Computed values

formula & symmetry & system & theory & remark & result & measured \\
\hline
LuSi2NbO8 & I-4m2 & Ga substituting for Si (site 2 of 2), 1 in 6 & HSEsol & doubtful & net spin moment of the cell 1 μB & - \\
S2Se4Sn3 & Cm & freestanding sheet, 2 layers & HSEsol & doubtful & electron affinity 5.12 eV & - \\
Na3Y3Se2S4 & P-1 & - & rVV10 & doubtful: it includes the strain energy of another functional's geometry & energy of mixing from NaYS2 and NaYSe2 in the R-3m structure 5.517 meV/atom & - \\
CN3Zr4 & Pm-3m & - & WC & doubtful & density of states within about 0.4 eV of the Fermi level 0.294 states/eV per atom & - \\
AuInSn2 & P-6m2 & - & DFT-r2SCAN & - & density of states within about 0.4 eV of the Fermi level 0.428 states/eV per atom & - \\
Hf2Ti2CN3 & R-3m & - & DFT-PBE & - & energy of formation -1.53 eV per atom & - \\
rutile TiO2 & P42/mnm & (100) surface, 7.0 Å film & MACE-MPA-0 (machine-learned potential) & - & surface energy 0.66 J/m² & TiO2 (rutile, P42/mnm): mean surface energy 2.2 J/m² (anhydrous surface) \\
GeSi3Sn2 & P3m1 & Bi atom occupying a Sn lattice site (Bi_Sn) (site 1 of 2), 25% Bi & DFT-PBEsol & - & lattice constant a 4.136 Å; lattice constant c 10.46 Å; mean distance from the doped site to its 4 nearest neighbours 2.823 Å; change in volume per atom 3.400 % & - \\
AlInO3 & C2/m & - & DFT-PBEsol & - & mean electron mass 0.29 electron masses & - \\
Ag2KSbTe4 & I-42m & - & RPBE & - & hole mass (harmonic mean over directions) 0.519 m_e & - \\
θ-aluminum oxide (100) & C2/m & 11.6 Å film & DFT-PBE & - & mean distance to the nearest neighbour 1.803 Å; distance between the film's outermost nuclei 9.727 Å; shortest distance between two atoms 1.766 Å & - \\
ScInN2 & R3m & - & rev-vdW-DF2 & - & mean electron mass 0.21 electron masses & - \\